Simulation summary

[r²SCAN] monoclinic barium bismuthate (C2/m), +1% biaxial strain in the (001) plane: first-shell Bi bond distance (max.) = 2.314 Å, out-of-plane strain ε⊥ for the (001) orientation = -0.926 %
[r²SCAN] orthorhombic Ga6SbBi5 (Pmm2), +0.8% uniaxial strain along [100]: first-shell Bi bond distance (max.) = 2.756 Å, mean transverse strain ε_trans = -0.222 %
[r²SCAN] orthorhombic BiLiI4 (Imma), +0.5% biaxial strain in the (001) plane: first-shell Bi bond distance (max.) = 3.125 Å, out-of-plane strain ε⊥ for the (001) orientation = -0.484 %
[GGA-PBEsol] ε-bismuth trioxide (Pccn), +0.5% biaxial strain in the (100) plane: first-shell Bi bond distance (max.) = 2.537 Å, out-of-plane strain ε⊥ for the (100) orientation = -0.546 %
[GGA-PBE] bismuth-IV (Cmce), -1% biaxial strain in the (001) plane: first-shell Bi bond distance (max.) = 3.753 Å, out-of-plane strain ε⊥ for the (001) orientation = 0.859 %
[GGA-PBE] orthorhombic Ga5P2Bi3 (Imm2), -3% biaxial strain in the (100) plane: first-shell Bi bond distance (max.) = 2.732 Å, out-of-plane strain ε⊥ for the (100) orientation = 2.146 %
[GGA-PBE] CoBiTe (P2/m), +1.2% uniaxial strain along [100]: first-shell Bi bond distance (max.) = 2.668 Å, mean transverse strain ε_trans = -0.379 %
[GGA-PBE] triclinic BiSbAs2O10 (P-1): first-shell Bi bond distance (max.) = 2.185 Å
[r²SCAN] PbBiFeTiO6 (Imm2), +2% biaxial strain in the (001) plane: first-shell Bi bond distance (max.) = 2.281 Å, out-of-plane strain ε⊥ for the (001) orientation = -3.794 %
[GGA-PBE] GeBiSbTe4 (C2/m), -1% biaxial strain in the (001) plane: first-shell Bi bond distance (max.) = 3.355 Å, out-of-plane strain ε⊥ for the (001) orientation = 0.959 %
[GGA-PBE] orthorhombic BiAgK2 (Cmcm): first-shell Bi bond distance (max.) = 2.820 Å
[GGA-PBE] CaBiI (Fmmm), at 6 GPa: first-shell Bi bond distance (max.) = 3.088 Å, volumetric strain = -14.84 %
[GGA-PBE] orthorhombic PdBi (Cmc21), +1.5% uniaxial strain along [100]: first-shell Bi bond distance (max.) = 3.260 Å, mean transverse strain ε_trans = -0.639 %
[GGA-PBE] TiBi2S6 (Fdd2): first-shell Bi bond distance (max.) = 2.717 Å
[PBE+D3(BJ)] orthorhombic bismuth triselenide (Pnma), -2% biaxial strain in the (100) plane: first-shell Bi bond distance (max.) = 3.400 Å, out-of-plane strain ε⊥ for the (100) orientation = 2.092 %
[GGA-PBE] orthorhombic Hf2BiKO6 (Amm2), +1.6% biaxial strain in the (001) plane: first-shell Bi bond distance (max.) = 2.480 Å, out-of-plane strain ε⊥ for the (001) orientation = -1.298 %
[PBE+D3(BJ)] triclinic BiPF10 (P-1): first-shell Bi bond distance (max.) = 2.227 Å
[GGA-PBE] Li2BiSbS4 (Pmma), at 1 GPa: first-shell Bi bond distance (max.) = 2.844 Å, volumetric strain = -1.625 %
[PBE+D3(BJ)] monoclinic BiAsSb6Se12 (Pm), +0.5% biaxial strain in the (001) plane: first-shell Bi bond distance (max.) = 2.974 Å, out-of-plane strain ε⊥ for the (001) orientation = -0.523 %
[GGA-PBE] monoclinic SnBi2MgO6 (Cm), at 7.5 GPa: first-shell Bi bond distance (max.) = 2.526 Å, volumetric strain = -8.000 %